Calculated properties

crystal, theory, remark, minimum adsorbate–surface Cl–W distance [Å], longest W-C bond length in the adsorbate [Å], intra-adsorbate C–C bond length [Å], longest W-Cl bond length in the adsorbate [Å]
W(C2H4)Cl5/W(110), rev-vdW-DF2, "some starts fell apart, so it may be short-lived", 2.50, 2.17, 1.44, 2.80